First-principles data

- rhombohedral sodium scandium bismuth oxide NaSc₂BiO₆ (R3, No. 146), neutral vacancy on the bismuth sublattice, 40-atom cell: r2SCAN average outward relaxation of the first-neighbor shell around the defect 0.211 Å, maximum host-atom displacement Δr_max 0.358 Å
- orthorhombic intermetallic Au₁₂AgIn₃ (Amm2, No. 38), neutral indium-on-gold antisite defect (site 2 of 6), 32-atom cell: r2SCAN average outward relaxation of the first-neighbor shell around the defect 0.013 Å, maximum host-atom displacement Δr_max 0.133 Å
- monoclinic iron nickel antimonide FeNiSb₆ (C2/m, No. 12), neutral vacancy on the antimony sublattice (site 4 of 4), 32-atom cell: r2SCAN average outward relaxation of the first-neighbor shell around the defect 0.082 Å, maximum host-atom displacement Δr_max 0.413 Å
- cubic intermetallic MgZrRhNi (F4̄3m, No. 216), neutral rhodium-on-zirconium antisite defect, 32-atom cell: r2SCAN average outward relaxation of the first-neighbor shell around the defect -0.035 Å, maximum host-atom displacement Δr_max 0.083 Å
- trigonal sodium hexafluorostannate(IV) (P3̄1m, No. 162), neutral tin-on-sodium antisite defect, 27-atom cell: r2SCAN average outward relaxation of the first-neighbor shell around the defect 0.036 Å, maximum host-atom displacement Δr_max 0.392 Å
- rhombohedral intermetallic La₂PtAl₃ (R3̄m, No. 166), neutral vacancy on the platinum sublattice, 24-atom cell: r2SCAN average outward relaxation of the first-neighbor shell around the defect 0.133 Å, maximum host-atom displacement Δr_max 0.144 Å
- tetragonal intermetallic Sc₄Ir₃Ag (P4/mmm, No. 123), neutral vacancy on the iridium sublattice (8-fold site), 32-atom cell: r2SCAN average outward relaxation of the first-neighbor shell around the defect -0.031 Å, maximum host-atom displacement Δr_max 0.102 Å
- triclinic Cd₂SeTe₅Zn₄ (P1, No. 1), neutral vacancy on the zinc sublattice (site 1 of 4), 24-atom cell: r2SCAN average outward relaxation of the first-neighbor shell around the defect -0.104 Å, maximum host-atom displacement Δr_max 0.184 Å
- hexagonal beryllium lanthanum chromium sulfide BeLa₃CrS₇ (P6₃, No. 173), neutral vacancy on the sulfur sublattice (site 3 of 3), 24-atom cell: HSE06 (remark: not the ground state) average outward relaxation of the first-neighbor shell around the defect 0.608 Å, maximum host-atom displacement Δr_max 0.616 Å
- rhombohedral zirconium titanium nitride ZrTi₄N₂ (R3̄m, No. 166), neutral vacancy on the titanium sublattice (site 1 of 2), 28-atom cell: r2SCAN average outward relaxation of the first-neighbor shell around the defect 0.063 Å, maximum host-atom displacement Δr_max 0.104 Å
- orthorhombic niobium gallium carbide Nb₃GaC (Cmcm, No. 63), neutral vacancy on the gallium sublattice, 30-atom cell: r2SCAN average outward relaxation of the first-neighbor shell around the defect -0.038 Å, maximum host-atom displacement Δr_max 0.133 Å
- Zr2Sn3S3Se7 (P1), neutral Sn vacancy (site 1 of 3), 30-atom cell: r2SCAN+D3(BJ) average outward relaxation of the first-neighbor shell around the defect 0.107 Å, maximum host-atom displacement Δr_max 0.748 Å